When the gas-phase abstraction SnCl4 + SiH3 → SnCl3 + SiH3Cl is calculated with ωB97X-D3(BJ), the Hirshfeld charge on the Sn in the first product is 0.51 e, the Si-Cl distance (new bond in the second product) is 2.05 Å, the Si-Cl Mayer bond order (new bond in the second product) is 1.13 and the Hirshfeld charge on the Si in the second product is 0.34 e.